transition-state theory on optB88-vdW//r2SCAN+rVV10 predicts that the reaction MoO2Cl2 → MoO2Cl* + Cl* on a-HfO2 (6.7 OH/nm²) (1.19 nm² surface unit cell, gas-phase pressure of 10 Pa) (remark: r2SCAN+rVV10 missed its lab check on sticking probabilities; a higher saddle may lie on the way; one patch of a glass that a learned potential made; other bonds change too; the product can fall back, so it assumes a further step that takes 1 s; the saddle may be that of another motion) has a log10(r_net / s⁻¹) per site at 150 °C, competing reactions neglected of 0.2, a log10(r_net / s⁻¹) per site at 250 °C, competing reactions neglected of 0.2, a log10(r_net / s⁻¹) per site at 350 °C, competing reactions neglected of -1.0 and a log10(r_net / s⁻¹) per site at 450 °C, competing reactions neglected of -2.8.

a mean-field microkinetic model on rev-vdW-DF2 (worse than guessing on published processes) predicts that thermal ALD of Ru on Ru(0001) from Ru(C2H5)Cp(CO)2, then chd (doses: 10 Pa for 2 s then 100 Pa for 10 s, with 5 s purges, chd: 1,3-cyclohexadiene) (remark: this model missed its lab check; the model has no sink for the precursor's carbon, so any that stays limits growth; no growth of Ru, with solid C favoured; that may be false, as this functional puts deposition too far uphill) has a net growth per cycle (GPC) of Ru at 100 °C of 0.00 atoms/nm², a net growth per cycle (GPC) of Ru at 200 °C of 0.00 atoms/nm², a net growth per cycle (GPC) of Ru at 300 °C of 0.00 atoms/nm² and a net growth per cycle (GPC) of Ru at 400 °C of 0.00 atoms/nm².

RPBE ΔSCF on r2SCAN+rVV10 geometries predicts that a surface Cu atom (bonded to 9 Cu, and to O of the adsorbate; 0.1 Å above the adsorbate-free surface's top heavy atom) beside intact adsorbed iPrOH on bare Cu(111) (coverage 1.14 per nm²) has a binding energy of the Cu 2p3/2 photoemission line (zero at the Fermi level, calibrated using one measured line) of 932.43 eV and a Cu 2p3/2 CLS relative to the substrate component of -0.38 eV.

r2SCAN meta-GGA predicts that atomic Si(ads) on the Si-terminated (101) plane of ThSi2-type LaSi2 (unreconstructed surface) (remark: not checked against measurements; its lowest form is Si vacancy plus 2 × Si adatom; a lower path may exist; another, rearranged cut of this plane is lower; this ideal face wouldn't be stable in equilibrium) has a jump attempt frequency along [010] in Vineyard's harmonic transition state theory of 3.4 THz and a ν_imag at the saddle point (magnitude), along [010] of 2.2 THz.

rev-vdW-DF2 predicts that solid Sb4O6 (SMILES [O]1[Sb]2[O][Sb]3[O][Sb]1[O][Sb]([O]2)[O]3) (molecular crystal, space group Fd-3m, 2 formula units per primitive cell) has a ρ of 5.595 g/cm3, a lattice constant of 11.145 Å and a lowest optical phonon frequency at Γ of 55 1/cm.

PBEsol + a Boltzmann size-effect model predicts that AuCd-type MoIr (orientation-averaged, single crystal, diffuse surface scattering (p = 0)) (remark: not checked against measurements; its bulk resistivity comes from a calculation that missed its lab check) has a 295 K resistivity of a 5 nm-thick film of 16.9 μΩ·cm, a 295 K resistivity of a 10 nm-thick film of 13.4 μΩ·cm, a 295 K resistivity of a 20 nm-thick film of 11.6 μΩ·cm and a 295 K resistivity of a 50 nm-thick film of 10.5 μΩ·cm.

RPBE-D3//r2SCAN+rVV10 predicts that HF adsorbed on α-cristobalite SiO2(101) with 4.9 Cl per nm² (coverage 0.61 per nm², intact) (remark: not checked against measurements) has an electronic adsorption energy ΔE_ads, exothermic negative of -0.15 eV.

ωB97M-V//ωB97X-D3(BJ) gives the dipolar dissociation (DD) channel e⁻ + TiOBr2 → Br⁻ + [TiOBr]⁺ + e⁻ (gas phase) (remark: not checked against measurements) a thermodynamic threshold (T = 0 K) of 8.53 eV.

r2SCAN + T-matrix and Boltzmann transport predicts that a bismuth-on-germanium substitution (Bi_Ge) in zinc blende GeSi (ordered model, q = +1, n_def = 1×10²⁰ cm⁻³, without phonon-carrier scattering) (remark: this method missed its lab check on dopants that give free carriers; the real, disordered material conducts heat much less well) has a mean phonon relaxation rate due to defect scattering at 0.5 THz of 0.039 ns⁻¹, a mean phonon relaxation rate due to defect scattering at 1 THz of 0.94 ns⁻¹, a mean phonon relaxation rate due to defect scattering at 1.5 THz of 13 ns⁻¹, a mean phonon relaxation rate due to defect scattering at 2 THz of 260 ns⁻¹, a mean phonon relaxation rate due to defect scattering at 3 THz of 56 ns⁻¹ and a mean phonon relaxation rate due to defect scattering at 4 THz of 50 ns⁻¹.

RPBE + transition-state theory with r2SCAN vibrations gives titanium disilicide (space group Fddd) (at stoichiometry, cell setting with a < b < c) (remark: the same calculation in r2SCAN missed its lab check on diffusion in compounds; leaves out a mechanism that could be faster; a lower path may exist) an activation energy for net-transport (not tracer) diffusion of Ti along the b axis at 300 °C of 4.78 eV, a log₁₀ of the b-axis Ti diffusivity for net mass transport (not the tracer diffusivity) in cm²/s at 100 °C of -62.9, a log₁₀ of the b-axis Ti diffusivity for net mass transport (not the tracer diffusivity) in cm²/s at 300 °C of -40.3 and a log₁₀ of the b-axis Ti diffusivity for net mass transport (not the tracer diffusivity) in cm²/s at 400 °C of -34.1.

binary-encounter-Bethe (BEB) theory on Hartree-Fock orbitals with an ωB97M-V threshold gives gaseous SnEt2Cl (name: chlorodiethyltin) (remark: not checked against measurements) a kiz (Maxwellian, Te = 2 eV) of 6.7e-16 m³/s, a kiz (Maxwellian, Te = 3 eV) of 4.5e-15 m³/s, a kiz (Maxwellian, Te = 5 eV) of 2.7e-14 m³/s and a kiz (Maxwellian, Te = 10 eV) of 1.3e-13 m³/s.

r2SCAN+rVV10//rev-vdW-DF2 predicts that C6H6 adsorbed on Ru/Si-terminated CsCl-type RuSi(110) (1.7 nm² surface supercell) (remark: not checked against measurements; at best metastable in rev-vdW-DF2; a forced packing, past saturation) has an E_ads per adsorbate at 2.9 nm⁻² (average, negative = bound) of 0.53 eV.